DFT results

Q: What does r2SCAN give for AgCu3Au3In (P3m1) (2 + 2 superlattice) (remark: doubtful: the k-mesh, or the interpolation on it, may be too coarse)?
A: The density of states within about 0.4 eV of the Fermi energy is 0.270 states/eV per atom.

Task: estimate the r2SCAN result for Mo2RhCo (I4/mmm).
Answer: density of states within about 0.4 eV of the Fermi energy 0.635 states/eV per atom